crystal, symmetry, case, functional, "d_min(Li–Se), q = +1 [Å]"
cristobalite-like GeSe2, "I-42d, tetragonal", interstitial lithium, DD-RSH-CAM, 2.55